First-principles data

| formula | symmetry | system | functional | calculated min. direct gap [eV] |
|---|---|---|---|---|
| Li3VS3Te | R3m | - | DD-RSH-CAM | 4.051 |
| trigonal Cd1 N2 Zr1 | P3m1, no. 156 | - | DD-RSH-CAM | 2.409 |
| cubic Li2 Mo1 S4 | Fd-3m, no. 227 | - | B3PW91 | 2.043 |
| monoclinic Hf1 O8 Ti2 Zr1 | Cm, no. 8 | (001) plane strained biaxially by -2.4% | HSE06 hybrid DFT | 4.613 |